Simulation summary

r2SCAN predicts that trigonal Cu2Ni (P-3m1) has a lowest energy change on exchanging the positions of two dissimilar atoms of 0.12 eV. HSE06 gives trigonal InCo5Ca24O36 (P-3) a calculated energy band gap of 1.92 eV. r2SCAN+rVV10 predicts that Zr2Ir (I4/mcm) has a crystal density of 10.29 g/cm3, a cohesive energy of 7.23 eV atom⁻¹ and a density of states at the Fermi energy of 1.01 per eV per atom. r2SCAN gives the tetragonal IrTaTi4(102) surface (P4/mmm) a surface energy σ of 2.23 J m⁻². Experiment gives Pb2MoO5 (C2/m) a density of 7.1 g/cm³ (single crystal). r2SCAN gives lanarkite-type lead oxymolybdate a crystal density of 7.01 g/cm3, an energy above the convex hull of competing phases of -4 meV per atom and a cohesive energy of 4.98 eV atom⁻¹. r2SCAN+rVV10 predicts that Ag2CdSiO4 (I-4) has a modulus of rigidity (G) of 18 GPa and a tensile modulus of 50 GPa. r2SCAN gives orthorhombic Pd2Sr3P3 (Cmcm) a crystal density of 5.19 g/cm3, an energy above the convex hull of competing phases of 34 meV per atom, a cohesive energy of 4.08 eV atom⁻¹ and a density of states at the Fermi energy of 0.31 per eV per atom. PBEsol predicts that the CrB-type AlHf(112) surface has a work function Φ of 4.06 eV. r2SCAN+rVV10 gives tetragonal ordered CaSe0.5S0.5 (P-4m2) a volume of 32.7 Å³ per atom. r2SCAN predicts that triclinic Pb7Rb24GeF48 (P1) has a crystal density of 4.61 g/cm3, an energy above the convex hull of competing phases of 23 meV per atom and a cohesive energy of 3.79 eV atom⁻¹. r2SCAN+rVV10 gives the cubic Be3ZnTe4(110) surface (P-43m) a surface energy σ of 0.53 J m⁻². HSE06 predicts that orthorhombic disilicon dinitride oxide (Cmc21) has a calculated energy band gap of 6.62 eV. HSE06 predicts that Ti3As4O12 (Ccc2) has a net magnetic moment μ of 0.00 μ_B/atom. r2SCAN gives the orthorhombic MoVZr(101) surface (Imma) a surface energy σ of 2.49 J m⁻². r2SCAN gives Vac_Pt^× in rhombohedral GaPt3Ca2 (R-3m) (Pt-rich conditions) a formation energy E_f of 2.50 eV. r2SCAN predicts that BaAg9Zn2 (I41/amd) has a net magnetic moment μ of 0.00 μ_B/atom.